Computed values

- CrN$_3$Sr$_3$ (P6$_3$/m, No. 176): DFT (r2SCAN) rms displacement of Sr along c at 298 K 0.086 angstrom, u$_{rms}$ of Sr perpendicular to c at 298 K 0.095 angstrom, rms displacement of Cr along c at 298 K 0.076 angstrom, u$_{rms}$ of Cr perpendicular to c at 298 K 0.079 angstrom, rms displacement of N along c at 298 K 0.101 angstrom, u$_{rms}$ of N perpendicular to c at 298 K 0.095 angstrom
- FO$_2$RbS (P2$_1$/m, No. 11): DFT (r2SCAN) r.m.s. amplitude of vibration of oxygen parallel to the a axis at 298 K 0.186 angstrom, square root of the b-axis mean-square displacement of O at 298 K 0.153 angstrom, rms displacement of O along c at 298 K 0.220 angstrom, r.m.s. amplitude of vibration of fluorine parallel to the a axis at 298 K 0.163 angstrom, square root of the b-axis mean-square displacement of F at 298 K 0.259 angstrom, rms displacement of F along c at 298 K 0.223 angstrom
- MgSSeZn (R3m, No. 160): DFT (r2SCAN) rms displacement of S along c at 298 K 0.103 angstrom, u$_{rms}$ of S perpendicular to c at 298 K 0.105 angstrom
- K2CaSi2O5(CO3) (P6322): DFT (r2SCAN) rms displacement of K along c at 298 K 0.111 angstrom, u$_{rms}$ of K perpendicular to c at 298 K 0.117 angstrom, rms displacement of Ca along c at 298 K 0.082 angstrom, u$_{rms}$ of Ca perpendicular to c at 298 K 0.088 angstrom, rms displacement of Si along c at 298 K 0.078 angstrom, u$_{rms}$ of Si perpendicular to c at 298 K 0.074 angstrom
- Ca$_2$P$_2$S$_6$ (P2$_1$/c, No. 14): DFT (r2SCAN) r.m.s. amplitude of vibration of sulfur parallel to the a axis at 298 K 0.114 angstrom, square root of the b-axis mean-square displacement of S at 298 K 0.112 angstrom, rms displacement of S along c at 298 K 0.116 angstrom
- Co$_3$H$_2$K$_2$O$_{10}$V$_2$ (C2/m, No. 12): r2SCAN+U r.m.s. amplitude of vibration of hydrogen parallel to the a axis at 298 K 0.118 angstrom, square root of the b-axis mean-square displacement of H at 298 K 0.169 angstrom, rms displacement of H along c at 298 K 0.157 angstrom
- CrMn$_2$O$_{24}$P$_6$V$_3$ (P1, No. 1): r2SCAN+U r.m.s. amplitude of vibration of manganese parallel to the a axis at 298 K 0.084 angstrom, square root of the b-axis mean-square displacement of Mn at 298 K 0.084 angstrom, rms displacement of Mn along c at 298 K 0.086 angstrom, r.m.s. amplitude of vibration of chromium parallel to the a axis at 298 K 0.061 angstrom, square root of the b-axis mean-square displacement of Cr at 298 K 0.061 angstrom, rms displacement of Cr along c at 298 K 0.061 angstrom
- Sb$_2$Te$_3$ (P$\bar{3}$m1, No. 164): r2SCAN+rVV10 rms displacement of Sb along c at 298 K 0.142 angstrom, u$_{rms}$ of Sb perpendicular to c at 298 K 0.109 angstrom, rms displacement of Te along c at 298 K 0.116 angstrom, u$_{rms}$ of Te perpendicular to c at 298 K 0.104 angstrom